Computed values

vanadium dioxide(R) by DFT (r2SCAN) => average DOS within approximately ±0.2 eV of the Fermi level 0.778 states/eV per atom